Task: estimate the r2SCAN meta-GGA result for Nb4Mn5Al (space group P4/mmm).
Answer: shear modulus 83.7 GPa, Young's modulus 216 GPa, Poisson ratio 0.29, density 7.65 g/cm³, hydrostatic bulk modulus 171 GPa and universal anisotropy index 0.09

Q: What does r2SCAN meta-GGA give for Y2TiS5 (space group No. 62)?
A: The shear modulus is 48.0 GPa, the Young's modulus is 123 GPa, the Poisson ratio is 0.28, the density is 4.14 g/cm³, the hydrostatic bulk modulus is 89.6 GPa and the universal anisotropy index is 0.19.

Task: estimate the r2SCAN+rVV10 result for Pd2IrSe6 (space group No. 12).
Answer: shear modulus 31.6 GPa, Young's modulus 81.6 GPa, Poisson ratio 0.29, density 8.14 g/cm³, hydrostatic bulk modulus 57.9 GPa and universal anisotropy index 1.7

Q: What does r2SCAN+U give for V5O12 (space group No. 14)?
A: The shear modulus is 34.3 GPa, the Young's modulus is 83.2 GPa, the Poisson ratio is 0.21, the density is 2.97 g/cm³, the hydrostatic bulk modulus is 44.1 GPa and the universal anisotropy index is 0.52.

Q: What does r2SCAN+rVV10 give for ZrTeS2 (space group No. 11)?
A: The shear modulus is 24.4 GPa, the Young's modulus is 61.0 GPa, the Poisson ratio is 0.25, the density is 5.04 g/cm³, the hydrostatic bulk modulus is 35.2 GPa and the universal anisotropy index is 2.6.

Task: estimate the r2SCAN meta-GGA result for Ti4Rh3Cu4 (space group No. 71).
Answer: shear modulus 64.2 GPa, Young's modulus 172 GPa, Poisson ratio 0.34, density 8.27 g/cm³, hydrostatic bulk modulus 181 GPa and universal anisotropy index 1.0

Task: estimate the r2SCAN meta-GGA result for Sc5MgIn4 (space group No. 47).
Answer: shear modulus 39.6 GPa, Young's modulus 99.4 GPa, Poisson ratio 0.25, density 5.24 g/cm³, hydrostatic bulk modulus 67.5 GPa and universal anisotropy index 0.96

Task: estimate the r2SCAN meta-GGA result for SrAg6As2 (space group No. 123).
Answer: shear modulus 22.9 GPa, Young's modulus 62.3 GPa, Poisson ratio 0.36, density 8.15 g/cm³, hydrostatic bulk modulus 72.7 GPa and universal anisotropy index 0.35